Calculated properties

MoS2, sheet | GFN1-xTB (tight binding) | mean in-plane stiffness (2D Young's modulus) 78.83 N/m
bismuth iodide BiI3, nanosheet | PBE+D3(BJ) | mean in-plane stiffness (2D Young's modulus) 13.15 N/m
Ge, sheet | LDA | mean in-plane stiffness (2D Young's modulus) 60.16 N/m
SnSSe, nanosheet | PBEsol | mean in-plane stiffness (2D Young's modulus) 65.47 N/m
SnTeSe, sheet | PET-OMat-S (machine-learned potential) | mean in-plane stiffness (2D Young's modulus) 36.60 N/m
gallium selenide GaSe, nanosheet | LDA | mean in-plane stiffness (2D Young's modulus) 73.19 N/m
BiSbSe3, nanosheet | PBEsol+D3 | mean in-plane stiffness (2D Young's modulus) 67.87 N/m
GeSSe, nanosheet | LDA | mean in-plane stiffness (2D Young's modulus) 85.26 N/m
tungsten molybdenum telluride WMoTe4, nanosheet | PBE | mean in-plane stiffness (2D Young's modulus) 82.92 N/m
MoSSe, nanosheet | r2SCAN+rVV10 | mean in-plane stiffness (2D Young's modulus) 122.6 N/m
molybdenum telluride MoTe2, nanosheet | PBE | mean in-plane stiffness (2D Young's modulus) 77.00 N/m
gallium telluride GaTe, nanosheet | PET-OMat-S (machine-learned potential) | mean in-plane stiffness (2D Young's modulus) 53.46 N/m